{"compound": "the gas-phase dissociation tBuBr → tBu + Br", "system": "parent molecule: tert-butyl bromide", "method": "PBE0-D3(BJ)//ωB97X-D3(BJ)", "remark": "not checked against measurements", "BDE(0 K) [eV]": 2.84}
{"compound": "gas-phase dissociation Si(nPr)F2 → SiF2 + nPr", "method": "ωB97M-V//ωB97X-D3(BJ)", "remark": "not checked against measurements", "BDE(0 K) [eV]": 1.47}
{"compound": "CoCl + H channel of gas-phase CoHCl dissociation", "method": "r2SCAN-D4//ωB97X-D3(BJ)", "remark": "not checked against measurements", "BDE(0 K) [eV]": 2.62}
{"compound": "PClBr + Cl channel of gas-phase PCl2Br dissociation", "method": "B2GP-PLYP-D3(BJ)//ωB97X-D3(BJ)", "remark": "not checked against measurements", "BDE(0 K) [eV]": 3.15}
{"compound": "gas-phase dissociation CH2NMe2 → NMe2 + CH2", "system": "parent molecule: dimethylaminomethyl radical", "method": "r2SCAN-D4//ωB97X-D3(BJ)", "remark": "not checked against measurements", "BDE(0 K) [eV]": 3.82}
{"compound": "the gas-phase dissociation AlH2I → AlH2 + I", "method": "B2GP-PLYP-D3(BJ)//ωB97X-D3(BJ)", "remark": "not checked against measurements", "BDE(0 K) [eV]": 3.60}
{"compound": "the gas-phase dissociation Al(CF3)Cl2 → Al(CF3)Cl + Cl", "method": "CCSD(T)//ωB97X-D3(BJ)", "remark": "not checked against measurements", "BDE(0 K) [eV]": 5.01}
{"compound": "gas-phase dissociation HfMe(OMe) → Hf(OMe) + CH3", "method": "B2GP-PLYP-D3(BJ)//ωB97X-D3(BJ)", "remark": "not checked against measurements", "BDE(0 K) [eV]": 2.92}
{"compound": "Al(NH2) + NH2 dissociation channel of the isolated Al(NH2)2 molecule", "method": "B2GP-PLYP-D3(BJ)//ωB97X-D3(BJ)", "remark": "not checked against measurements", "BDE(0 K) [eV]": 2.66}
{"compound": "the gas-phase dissociation MoCl(CO)3 → Mo(CO)3 + Cl", "method": "CCSD(T)//ωB97X-D3(BJ)", "remark": "not checked against measurements", "BDE(0 K) [eV]": 3.59}
{"compound": "gas-phase dissociation MgCl(NEt2) → MgCl + NEt2", "method": "r2SCAN-D4//ωB97X-D3(BJ)", "remark": "not checked against measurements", "BDE(0 K) [eV]": 2.75}
{"compound": "the gas-phase dissociation FeH(CO)3 → Fe(CO)3 + H", "method": "PBE0-D3(BJ)//ωB97X-D3(BJ)", "remark": "not checked against measurements", "BDE(0 K) [eV]": 2.51}
{"compound": "MoO2 + OH dissociation channel of the isolated MoO2(OH) molecule", "method": "PBE0-D3(BJ)//ωB97X-D3(BJ)", "remark": "not checked against measurements", "BDE(0 K) [eV]": 4.76}
{"compound": "gas-phase dissociation c-C4F7 → c-C4F6 + F", "system": "parent molecule: heptafluorocyclobutyl radical", "method": "ωB97M-V//ωB97X-D3(BJ)", "remark": "not checked against measurements", "BDE(0 K) [eV]": 2.29}
{"compound": "the gas-phase dissociation RuOBr2 → RuBr2 + O", "method": "r2SCAN-D4//ωB97X-D3(BJ)", "remark": "not checked against measurements; a ground state's spin is unsure", "BDE(0 K) [eV]": 4.66}
{"compound": "As(SiH3) + SiH3 dissociation channel of the isolated As(SiH3)2 molecule", "method": "ωB97M-V//ωB97X-D3(BJ)", "remark": "not checked against measurements", "BDE(0 K) [eV]": 2.69}
{"compound": "gas-phase dissociation BCl3(SMe2) → BCl2(SMe2) + Cl", "method": "r2SCAN-D4//ωB97X-D3(BJ)", "remark": "not checked against measurements", "BDE(0 K) [eV]": 4.53}
{"compound": "GaCl2 + NH3 dissociation channel of the isolated GaCl2(NH3) molecule", "method": "ωB97M-V//ωB97X-D3(BJ)", "remark": "not checked against measurements", "BDE(0 K) [eV]": 0.92}
{"compound": "gas-phase dissociation CH3C≡CH → C2H + CH3", "system": "parent molecule: propyne", "method": "r2SCAN-D4//ωB97X-D3(BJ)", "remark": "not checked against measurements", "BDE(0 K) [eV]": 5.19}
{"compound": "Si + Br dissociation channel of the isolated SiBr molecule", "method": "CCSD(T)//ωB97X-D3(BJ)", "remark": "not checked against measurements", "BDE(0 K) [eV]": 3.67}
{"compound": "the gas-phase dissociation GeH3F → GeH3 + F", "method": "ωB97M-V//ωB97X-D3(BJ)", "remark": "not checked against measurements", "BDE(0 K) [eV]": 5.32}
{"compound": "gas-phase dissociation Zr(MeCp)2Me(OMe) → Zr(MeCp)2Me + OCH3", "method": "PBE0-D3(BJ)//ωB97X-D3(BJ)", "remark": "not checked against measurements", "BDE(0 K) [eV]": 4.14}
{"compound": "gas-phase dissociation Ti(vinyl)(OMe)3 → Ti(OMe)3 + C2H3", "method": "r2SCAN-D4//ωB97X-D3(BJ)", "remark": "not checked against measurements", "BDE(0 K) [eV]": 2.77}
{"compound": "gas-phase dissociation Rh(thd)(CO)2 → Rh(CO)2 + thd", "system": "thd: 2,2,6,6-tetramethyl-3,5-heptanedionato", "method": "B2GP-PLYP-D3(BJ)//ωB97X-D3(BJ)", "remark": "not checked against measurements", "BDE(0 K) [eV]": 4.45}
{"compound": "gas-phase dissociation In(allyl)Me → In(allyl) + CH3", "method": "PBE0-D3(BJ)//ωB97X-D3(BJ)", "remark": "not checked against measurements; a structure keeps a stray imaginary mode", "BDE(0 K) [eV]": 0.84}
{"compound": "gas-phase dissociation AlCl3(py) → AlCl2(py) + Cl", "system": "py: pyridine", "method": "PBE0-D3(BJ)//ωB97X-D3(BJ)", "remark": "not checked against measurements", "BDE(0 K) [eV]": 5.21}
{"compound": "InH + NH3 dissociation channel of the isolated InH(NH3) molecule", "method": "B2GP-PLYP-D3(BJ)//ωB97X-D3(BJ)", "remark": "not checked against measurements", "BDE(0 K) [eV]": 0.37}
{"compound": "CHF + F channel of gas-phase CHF2 dissociation", "method": "CCSD(T)//ωB97X-D3(BJ)", "remark": "not checked against measurements", "BDE(0 K) [eV]": 4.75}
{"compound": "gas-phase dissociation GeMe3(CH2Ph) → GeMe2(CH2Ph) + CH3", "method": "ωB97M-V//ωB97X-D3(BJ)", "remark": "not checked against measurements", "BDE(0 K) [eV]": 3.42}
{"compound": "HfO + I channel of gas-phase HfOI dissociation", "method": "CCSD(T)//ωB97X-D3(BJ)", "remark": "not checked against measurements", "BDE(0 K) [eV]": 2.62}
{"compound": "the gas-phase dissociation ZnEt(SiMe3) → ZnEt + SiMe3", "method": "ωB97M-V//ωB97X-D3(BJ)", "remark": "not checked against measurements", "BDE(0 K) [eV]": 2.90}
{"compound": "the gas-phase dissociation AsH3 → AsH2 + H", "method": "CCSD(T)//ωB97X-D3(BJ)", "remark": "not checked against measurements", "BDE(0 K) [eV]": 3.11}